DFT results

[rev-vdW-DF2] MoTe2 (molybdenum(IV) telluride), nanosheet, bilayer, 180° twist, Te above a hollow site: ionisation energy = 5.14 eV
[PBE+D3(BJ)] Ga2TeSe, sheet, two layers, parallel, Te over Se (remark: doubtful): ionisation energy = 5.45 eV
[r2SCAN] Cd2AsBr, nanosheet (remark: doubtful): ionisation energy = 4.46 eV
[HSE06@PBE] PtO2 (platinic oxide), nanosheet, bilayer, 0° twist, O over deeper-lying O: ionisation energy = 8.11 eV
[PBE+D2] MoSe2 (molybdenum(IV) selenide), nanosheet, bilayer, 180° twist, Se above a hollow site: ionisation energy = 5.13 eV
[PBE+D3] ordered In0.5Ga0.5Te, nanosheet, bilayer, 180° twist, Te above a hollow site (remark: doubtful): ionisation energy = 5.00 eV
[rev-vdW-DF2] WSeTe, nanosheet, two monolayers stacked with a 180° twist, selenium above tellurium (remark: doubtful): ionisation energy = 4.23 eV
[LDA] ordered In0.5Ga0.5Se0.5Te0.5, nanosheet, bilayer, parallel stacking, Se above a hollow site (remark: doubtful): ionisation energy = 4.80 eV
[LDA] MoSeTe, nanosheet, two monolayers stacked with a 180° twist, tellurium above molybdenum (remark: doubtful): ionisation energy = 5.69 eV
[LDA] Sb2Se2Te, nanosheet, parallel bilayer, Se-on-Se stacking (remark: doubtful): ionisation energy = 4.88 eV
[LDA] NiClBr, nanosheet, two monolayers stacked with a 180° twist, chlorine above bromine (remark: doubtful): ionisation energy = 5.30 eV
[revPBE] WS2 (tungsten(IV) sulfide), nanosheet, two monolayers stacked with a 180° twist, sulfur above tungsten: ionisation energy = 5.18 eV